Calculated properties

TASK run on Ga vacancy near the HfO2/GaN(0001) interface, 3.5 Å into GaN from interface 1, Ga-polarity (0001) face of GaN touching HfO2, 4 bonds to N (remark: one site in one model; shallow levels aren't counted; the defect moves or rebonds away from this site; includes a wider rearrangement of the stack) finished: energetically favoured charge state with EF at the top of the GaN valence band = 3 e, stable charge q at the GaN conduction-band edge Fermi level position = -3 e
DFT (r2SCAN) run on amorphous InGaZnO4 of low density (4.75 g/cm³), In atom (neighbours O at 2.12, 2.13, 2.18 and 2.32 Å; nearest metal Ga at 2.97 Å; 1.69 Å from the defect) with the most spin in its sphere at an O vacancy with one H 3.1 Å away (charge 0; as H on metal; the missing O was bonded to 1 In, 1 Ga and 1 Zn; the metals nearest to the vacant site are In at 1.7 Å, Zn at 2.2 Å, Zn at 3.2 Å, In at 3.4 Å and Ga at 3.4 Å) (remark: not checked against measurements; a learned potential made the glass; this method's Ga and In couplings were 30 to 70% too small in two measured radicals; the isotropic part lacks core polarization; this form is never the stable one in HSE06) finished: A_iso(¹¹⁵In) = 5536 MHz, smallest-magnitude principal value of the ¹¹⁵In hyperfine tensor = 5439 MHz, intermediate-magnitude principal value of the ¹¹⁵In hyperfine tensor = 5442 MHz, ¹¹⁵In hyperfine coupling tensor principal component (largest in magnitude) = 5727 MHz
DFT (PBEsol) run on α-cristobalite SiO2(101) with 4.9 single silanols per nm², band of the symmetric C-H stretch of CH3 bonded to C (mixed with the symmetric C-H stretch of CH2 bonded to C and N; 2 modes per cell) at the reacting site after the step O-H* + SiMe3(NEt2) → O-SiMe2(NEt2)* + CH4, 1.6 nm² cell (remark: not checked against measurements; the product may have lower forms) finished: IR intensity per cell from the dynamic dipole normal to the surface = 9.5 km/mol
HSE06 on r²SCAN geometries run on amorphous GaZnO_x (Ga/Zn = 1/5), Zn atom (bonded to 3 O; to 4 O without the defect; 2.29 Å from the defect) at an O vacancy (charge +2; the missing O was bonded to 1 Ga and 2 Zn; nearest metals Zn at 2.2 Å, Zn at 2.3 Å, Ga at 2.7 Å, Ga at 3.1 Å and Zn at 3.3 Å) (remark: such values missed their lab check; a learned potential made the glass; includes a lasting rearrangement of the glass) finished: ⁶⁷Zn C_Q = 54.5 MHz
TASK run on Ga replacing Si near the interface of Si3N4 on the polar Al0.25Ga0.75N surfaces, 2.8 Å into the amorphous Si3N4 from interface 2, the N face, (000-1), of Al0.25Ga0.75N against Si3N4, at a site bonded to 4 N (remark: one site in one model; a metastable level in HSE06; involves a charge at which the stack's own anions bond to each other; not converged with the cell's size; the same calculation in HSE06 missed its lab check) finished: thermodynamic charge transition level ε(+1/0) referenced to the Al0.25Ga0.75N valence band maximum = 1.41 eV
r²SCAN on r²SCAN+rVV10 geometries run on hydroxylated hexagonal La2O3(0001), with 10.0 OH per nm², surface O atom (bonded to 2 La, and to Si of the adsorbate; 0.1 Å above the adsorbate-free surface's top heavy atom) beside reacted SiCl4 (split into Cl3Si (on O) and Cl (on La)), coverage 0.83 per nm² (remark: one of several forms of this termination; the surface is metastable, as it has a lower form; other products may be lower; a little less sure, as it converged slowly) finished: net Bader charge of the core-ionized oxygen atom, core-hole charge included = -0.89 e
r²SCAN with semicore states run on amorphous In-Ga-Zn-O (In:Ga:Zn = 2:3:1), O atom (bonded to 2 In and 2 Ga at 1.88 to 2.39 Å), non-defective cell, melt-quench realization 8 (remark: such values missed their lab check; a learned potential made the glass) finished: electric quadrupole coupling constant C_Q of the O-17 nucleus = 2.92 MHz
rev-vdW-DF2 run on SiH3N(C(CH3)(NCH(CH3)2))(CH(CH3)2)* → SiH2N(C(CH3)(NCH(CH3)2))(CH(CH3)2)* + H* on Co(0001) (remark: this method missed its lab check; the path may rise further; it probably has a faster way to split; only an estimate, as no saddle converged; further bonds break past the saddle) finished: apparent activation energy relative to the gas-phase reactant = -0.39 eV
DFT (r2SCAN) run on Sn segregated to the coincidence interface between W(001) and TiN(001), interfacial solute density of one atom per 0.80 nm², 8:9 surface cells in coincidence at 45°, TiN side strained by -0.2% and -0.2% (remark: this method missed its lab check; an idealized interface, with no sites tried inside the TiN) finished: Rice-Wang strengthening energy per solute atom (positive = strengthening, negative = embrittling), solute remaining on the TiN surface = 0.66 eV, shift in the work of separation per unit interface area due to segregation, for cleavage leaving the solute on TiN = 0.13 J/m²
RPBE on r²SCAN geometries run on chlorinated monoclinic HfO2(-111) (2.3 terminal Cl nm⁻², 6.9 bridging Cl nm⁻²), one impact of a neutral 15 eV Ar atom, incident along the normal, aimed at a point 0.1 Å from the highest atom, which is Cl, on a line that passes 0.07 Å from Cl 2.1 Å above the top and 0.70 Å from Hf 0.2 Å below the top, slab at 0 K, at the moment of the greatest force on the projectile (remark: not checked against measurements; one trajectory, not a mean) finished: system potential energy measured from that of the unperturbed target and the free projectile = 8.10 eV
HISS run on C on Ga's site with added H near the interface of Al2O3 on cation-terminated In0.5Ga0.5As(001), 2.9 Å inside In0.5Ga0.5As from interface 1, the cation-terminated top In0.5Ga0.5As (001) surface capped by Al2O3 (remark: one site in one model; includes a wider rearrangement of the stack; not checked against measurements) finished: binding energy of H relative to a free H atom (positive if bound), charge state +1 before and after binding = 2.86 eV
r²SCAN+rVV10 run on (0001)-oriented β-Si3N4 with 6.0 NH2 and 6.0 NH surface species per nm², band of the skeletal bend at C bonded to three C and N (mixed with the skeletal bend at Mo bonded to four N; rock of CH3 bonded to C; one mode per cell) at the reacting site after the step N-H* + Mo(NtBu)2(NMe2)2 → N-Mo(NtBu)2(NMe2)* + HNMe2, cell area 1.5 nm² (remark: not checked against measurements; the product may have lower forms) finished: IR intensity per cell from the dynamic dipole normal to the surface = 0.6 km/mol
hybrid DFT (HSE06) run on Si in place of C close to the boundary between the SiO2 film and the 4H-SiC(11-20) substrate, 4H-SiC region, 0.5 Å from interface no. 1, 4 Si in the site's first coordination shell (remark: one site in one model; involves a charge that breaks a bond of the interface's own; this method missed its lab check) finished: 29Si isotropic hyperfine interaction at the main spin-bearing atom, charge state -1 = -457.4 MHz
rev-vdW-DF2 run on bare Ag(111), ordered monolayer of the carboxylic acid C8H8O2 (R-COOH → RCOO* + ½ H2, R = benzyl), 3.97 molecules per nm², 2 per cell (remark: this kind of calculation missed its lab check) finished: monolayer height, measured from the uncoated surface's highest atom to the molecules' highest atom with H omitted = 6.7 Å
HSE06 on r²SCAN geometries run on Ge (Fd-3m) with Ti on 1.56% of the Ge sites (6.8×10²⁰ cm⁻³), periodic array of neutral dopants, at the undoped r2SCAN lattice, no spin-orbit coupling, conduction band edge taken at L (remark: not checked against measurements) finished: energy of the zone-centre electron valley measured from the conduction-band edge, without doping = -0.042 eV, conduction valley shift (EΓ − Ec)_doped − (EΓ − Ec)_undoped = 0.010 eV, energy of the conduction-band valley 0.81 of the way from the zone centre to X in the undoped crystal, measured from the conduction-band edge = 0.322 eV, doping-induced shift of the conduction band valley at 0.81 of the way from Γ to X relative to the band edge = -0.259 eV
DFT (r2SCAN) run on amorphous InGaO_x (In/Ga = 3/1), O atom (bonded to 3 In; 3.23 Å from the defect) at an O vacancy (charge 0; the missing O was bonded to 4 In; nearest metals In at 1.5 Å, In at 2.2 Å, In at 2.2 Å, In at 2.5 Å and In at 3.7 Å) (remark: such values missed their lab check; a learned potential made the glass) finished: electric quadrupole coupling constant C_Q of the O-17 nucleus = 4.17 MHz, electric field gradient asymmetry parameter = 0.20